Simulation summary

Q: What does r2SCAN give for Nb3Bi5O15 [#30]?
A: The refractive indices for light polarised (along a) is 2.312, the refractive indices for light polarised (along b) is 2.432 and the refractive indices for light polarised (along c) is 2.357.

Q: What does r2SCAN + spin-orbit coupling give for PtSnS [Pca21] (remark: The undoped crystal's own electrons and holes change the coefficient by 10 μV/K or more up to 10¹⁹ per cm³ at 900 K, and the second set's often at heavier doping and lower temperature too. Those values hang on the gap, and on giving electrons and holes the same relaxation time. r2SCAN usually makes a gap too narrow. HSE06 gives these bands a gap of 1.03 eV)?
A: The undoped Seebeck coefficient (a, 600 K) is -420 μV/K, the undoped Seebeck coefficient (a, 900 K) is -271 μV/K, the undoped Seebeck coefficient (b, 600 K) is 66 μV/K, the undoped Seebeck coefficient (b, 900 K) is 53 μV/K, the undoped Seebeck coefficient (c, 600 K) is -420 μV/K and the undoped Seebeck coefficient (c, 900 K) is -275 μV/K.

Q: What does r2SCAN+U give for Fe2LiKCs4F12 [#166] (remark: without LO-TO splitting)?
A: The highest zone-center phonon frequency is 565 cm⁻¹.

Q: What does r2SCAN give for SrGeSeO6 [#149] (remark: without LO-TO splitting)?
A: The highest zone-center phonon frequency is 738 cm⁻¹.

Task: estimate the r2SCAN result for Hf2N [#164].
Answer: resistivity at 300 K 40 μΩ cm

Task: estimate the r2SCAN result for GaFe3Ge2 [#191].
Answer: mean phonon frequency (Fe) 237 cm-1, mean phonon frequency (Ga) 164 cm-1 and mean phonon frequency (Ge) 165 cm-1

Q: What does r2SCAN give for Er3SmS6 [#11] (remark: 4f levels left out)?
A: The energy above hull is 0.0 meV/atom and the density is 6.12 g/cm³.

Task: estimate the r2SCAN and HSE06 result for MnB2H8 [#118].
Answer: electronic permittivity 2.97, ionic permittivity 1.97, refractive index 1.72, birefringence 0.029, reflectance below the gap 0.071 and electronic polarisability 8.63 Å³ per formula unit

Q: What does r2SCAN + spin-orbit coupling give for holes in SrGa2Se4 [Cccm]?
A: The Seebeck coefficient at 900 K (doping 1e+18 per cm³) is 728 μV/K, the Seebeck coefficient at 900 K (doping 1e+19 per cm³) is 530 μV/K, the Seebeck coefficient at 900 K (doping 1e+20 per cm³) is 332 μV/K and the Seebeck coefficient at 900 K (doping 1e+21 per cm³) is 139 μV/K.

Q: What does r2SCAN give for InSe3 [#1]?
A: The refractive indices for light polarised (at θ = 83° from z and φ = −29° from x) is 2.655, the refractive indices for light polarised (at θ = 77° from z and φ = −121° from x) is 2.785 and the refractive indices for light polarised (at θ = 15° from z and φ = 89° from x) is 3.080.

Q: What does r2SCAN give for SnLi2S3 [#15]?
A: The strongest infrared line is 240 cm-1, the strongest infrared line's intensity is 373 km/mol, the total infrared intensity is 3475 km/mol and the highest polar longitudinal frequency is 384 cm-1.

Q: What does HSE06 + spin-orbit coupling give for mobile electrons in Sn2Li7 [#65]?
A: The Seebeck coefficient at 600 K (doping 1e+18 per cm³) is -11 μV/K, the Seebeck coefficient at 600 K (doping 1e+19 per cm³) is -11 μV/K, the Seebeck coefficient at 600 K (doping 1e+20 per cm³) is -11 μV/K and the Seebeck coefficient at 600 K (doping 1e+21 per cm³) is -7 μV/K.